Q: What does PBEsol+SOC give for MnInAl [P42/mmc] (remark: not the ground state)?
A: The net magnetic moment μ is 0.5 Bohr magnetons per atom.

Task: estimate the r2SCAN+rVV10 result for CaRuO4 [I41/a] (+1% biaxial strain in the (001) plane, other dimensions held).
Answer: net magnetic moment μ 0.0 Bohr magnetons per atom

Q: What does DFT-r2SCAN give for trigonal CaCo₂O₆ [P3̄1m] (+2.25% uniaxial strain along [11-20])?
A: The net magnetic moment μ is 0.4 Bohr magnetons per atom.

Task: estimate the r2SCAN+rVV10 result for beta-TiBr₃ [P6₃/mcm] (at 2 GPa) (remark: doubtful: the k-mesh, or the interpolation on it, may be too coarse).
Answer: net magnetic moment μ 0.0 Bohr magnetons per atom

Q: What does DFT-PBEsol give for cubic Mn₂FeZn [F4̄3m] (remark: doubtful)?
A: The net magnetic moment μ is 0.0 Bohr magnetons per atom.

Task: estimate the DFT-PBEsol result for Sr2MnTeO6 [Fm-3m] (remark: not the ground state).
Answer: net magnetic moment μ 0.5 Bohr magnetons per atom

Q: What does DD-RSH-CAM give for AgMn2InTe4 [I-42m] (+1.5% biaxial strain in the (001) plane, other dimensions held)?
A: The net magnetic moment μ is 0.0 Bohr magnetons per atom.

Task: estimate the DFT-HSE06 result for tetragonal Co₄Ni₂Al₃In₃ [I4/mmm].
Answer: net magnetic moment μ 0.5 Bohr magnetons per atom

Q: What does vdW-DF-C09 give for monoclinic Li₄IrO₄ [C2/m] (remark: not the ground state)?
A: The net magnetic moment μ is 0.3 Bohr magnetons per atom.

Task: estimate the DFT-r2SCAN result for Pt8NiAg [P2/m].
Answer: net magnetic moment μ 0.2 Bohr magnetons per atom

Task: estimate the DFT-r2SCAN result for γ′-TiCo₃ (-2.4% biaxial strain in the (110) plane) (remark: doubtful).
Answer: net magnetic moment μ 0.7 Bohr magnetons per atom

Task: estimate the HSE06+SOC result for NaGdSe2 [R-3m] (-2.4% biaxial strain in the (0001) plane).
Answer: net magnetic moment μ 1.7 Bohr magnetons per atom